PdGeTeO6 in P312, start: r²SCAN by spin-polarised G0W0@r2SCAN → lowest empty d level relative to the conduction band minimum (G0W0 on top of r²SCAN) 0.00 eV
rutile F₂Fe in P4₂/mnm, start: r²SCAN by spin-polarised G0W0@r2SCAN → lowest empty d level relative to the conduction band minimum (G0W0 on top of r²SCAN) 0.79 eV
CrLi₂MnO₄ in C2/m, start: r²SCAN by spin-polarised G0W0@r2SCAN → lowest empty d level relative to the conduction band minimum (G0W0 on top of r²SCAN) 0.00 eV
CrO₂Sr in P4/mmm, start: r²SCAN by spin-polarised G0W0@r2SCAN → lowest empty d level relative to the conduction band minimum (G0W0 on top of r²SCAN) 0.47 eV
CrO₃V in R32, start: r²SCAN by spin-polarised G0W0@r2SCAN → lowest empty d level relative to the conduction band minimum (G0W0 on top of r²SCAN) 0.00 eV
Ba₂CrO₆Ru in Fm3̄m, start: r²SCAN by spin-polarised G0W0@r2SCAN → lowest empty d level relative to the conduction band minimum (G0W0 on top of r²SCAN) 0.00 eV
B₂MnO₄ in C2/c, start: r²SCAN by spin-polarised G0W0@r2SCAN → lowest empty d level relative to the conduction band minimum (G0W0 on top of r²SCAN) 0.00 eV
NiO₄Rh₂ in Imma, start: r²SCAN by spin-polarised G0W0@r2SCAN → lowest empty d level relative to the conduction band minimum (G0W0 on top of r²SCAN) 0.00 eV